First-principles data

CH3CHC* → CH2CHC* + H* on Si-terminated HfSi(210) (b < c < a)
functional: optB88-vdW//rev-vdW-DF2
remark: the same calculation in rev-vdW-DF2 missed its lab check
barrier height from the adsorbed reactant to the transition state: 0.64 eV

Mo adatom on a free-standing 1H-WSe2 monolayer with a nearest-neighbour Se divacancy in the top layer
functional: rev-vdW-DF2 on r2SCAN+rVV10 geometries
remark: the same calculation in r2SCAN+rVV10 missed its lab check; the top is a crossing of two electronic states
transition-state energy relative to the isolated atom, for passage through the sheet: -1.22 eV
saddle-point energy for permeation through the sheet, relative to an adatom on the pristine sheet: -0.39 eV

reaction SiI* → I* + Si* on Si-terminated MnP-type RhSi(011) (axes b < a < c)
functional: RPBE//rev-vdW-DF2
barrier height from the adsorbed reactant to the transition state: 0.21 eV

GaN (P63mc), In on Ga's site at the prismatic stacking fault on (11-20), with a shift of 1/2[1-101], charge 0
functional: r²SCAN
remark: not checked against measurements
E_seg at the site nearest the fault plane, negative for binding: -0.132 eV

a-InGaZnO (In:Ga:Zn = 5:1:6), O atom (bonded to 4 In; 2.53 Å from the defect) at interstitial H (charge -1; as H on metal; nearest metals In at 1.9 Å, In at 2.0 Å, In at 2.2 Å, Zn at 2.9 Å and In at 3.5 Å)
functional: r²SCAN
remark: such values missed their lab check; a learned potential made the glass; usually not the lowest form at this charge; includes a lasting rearrangement of the glass
oxygen-17 quadrupolar coupling C_Q: 3.33 MHz
EFG asymmetry parameter η: 0.41

V_O defect in a stack of a-Al2O3 sandwiched between W(110) electrodes, 3.7 Å from the electrode's outer plane at interface 1, in the amorphous Al2O3, at a site bonded to 3 Al, 8.8×10¹³ per cm²
functional: r²SCAN
remark: one site in one model
closest Al-Al approach across the vacancy: 2.69 Å

the gas-phase dissociative electron attachment e⁻ + ZrCpMe → ZrMe⁻ + Cp
functional: ωB97M-V//ωB97X-D3(BJ)
remark: not checked against measurements
0 K thermochemical limit for the reaction: 3.87 eV

Co(CH2CCH2)(CO)3(ads) → Co(CO)3(ads) + CH2CCH2(ads) on Co(0001)
functional: harmonic transition-state theory on rev-vdW-DF2
remark: this method missed its lab check on barriers; a ligand is bound by another atom than usual; the program warned about an electronic state
common logarithm of the rate constant of the back reaction in s⁻¹ per site, at 300 °C and unit coverages: 9.5

amorphous InGaZnO4 of low density (5.24 g/cm³), H atom (neighbours Zn at 1.66 Å (which has 3 O), Zn at 1.75 Å (3 O); nearest O at 2.79 and 2.95 Å) at interstitial H (charge -1; as H on metal; nearest metals Zn at 1.7 Å, Zn at 1.8 Å, Ga at 3.3 Å, In at 3.5 Å and In at 3.6 Å)
functional: HSE06 on r2SCAN geometries
remark: such values missed their lab check, which had only other elements; a learned potential made the glass; usually not the lowest form at this charge; includes a lasting rearrangement of the glass
electric quadrupole coupling constant C_Q of the ²H nucleus: 0.084 MHz
EFG asymmetry parameter η: 0.01

SiCl4 adsorbed on Si(100)-(2×1), with one F on each dimer atom, coverage 0.85 per nm², intact
functional: RPBE-D3//r2SCAN+rVV10
remark: not checked against measurements
Ead (negative values indicate attraction to the surface): -0.14 eV

the aqueous cleavage of the Si-N bond of SiF3-NH2 (a cluster model of silicon nitride) by water, 3 further explicit waters, in pure water, associative path
functional: DLPNO-CCSD(T)/CBS//B3LYP-D4 plus ωB97M-V/SMD solvation
remark: this method missed its lab check; the change with temperature is unreliable; ωB97M-V's Si-N barriers are far below those from measured etch rates
log10 of the Eyring rate constant per bond (s⁻¹) in pure water at 80 °C: 7.4
log10 of the Eyring rate constant per bond (s⁻¹) in pure water at 160 °C: 6.7

(110) SrTiO3/CaHfO3 perovskite SL, 1 and 1 cation planes in turn, stress-free, space group Ccc2, pseudocubic axes a ≤ b
functional: GGA-PBEsol
remark: the same calculation in PBEsol on the r2SCAN+rVV10 structure missed its lab check
ε∞ along a: 4.99
high-frequency dielectric constant along b: 4.99
optical-frequency dielectric constant for E ∥ c: 4.73

clean (100) surface of TiN, surface N atom (bonded to 5 Ti, and to Ga of the adsorbate; 0.1 Å above the adsorbate-free surface's top heavy atom) beside intact adsorbed GaEt3, coverage 0.86 per nm²
functional: r2SCAN+rVV10
shortest N-Ti bond distance: 2.16 Å
longest N–Ti bond length: 2.20 Å
interatomic distance of the N-Ga bond (substrate to adsorbate): 2.11 Å

m-HfO2, Au in an interstitial position
functional: r2SCAN with HSE06 band edges
remark: a further charge may be stable; a lower state may be missing; the carriers may be the host's own
highest stable charge state: 3 e
lowest charge state that is stable: -1 e

indium gallium oxide (amorphous, 3 In per 1 Ga), O atom (bonded to 2 In and 1 Ga; 3.96 Å from the defect) at an O vacancy (charge +2; the missing O was bonded to 3 In; nearest metals In at 2.3 Å, In at 2.4 Å, In at 2.5 Å, In at 2.8 Å and Ga at 3.7 Å)
functional: LAK on r2SCAN geometries
remark: such values missed their lab check; a learned potential made the glass
oxygen-17 quadrupolar coupling C_Q: 3.72 MHz

substrate-free (001) film of beta-Ga2O3 (C2/m) made up of 2 cationic layers, indexed on a 12.2 × 3.0 × 5.8 Å cell, bare
functional: HSE06 on r2SCAN+rVV10 geometries
remark: not checked against measurements; the film left that phase as it relaxed, and what it became depends on the search; the k-mesh can miss a band edge
ionization energy averaged over both surfaces: 7.89 eV
EA (average of both surfaces): 4.76 eV
computed electronic band gap (counting any surface states): 3.1 eV